crystal, space group, case, method, remark, "energy above the r2SCAN ground-state configuration (S coordinated by 3 Si and 2 Ti, ZPE not included) [eV]"
TiSi2, Cmcm, "S interstitial defect (S_{i}), another low-energy configuration, S with 2 Si and 3 Ti neighbors and 1.13 Å from the closest Si site of the perfect crystal, host Si pushed off-site", PBEsol on rescaled r2SCAN geometries, not checked against measurements, -0.06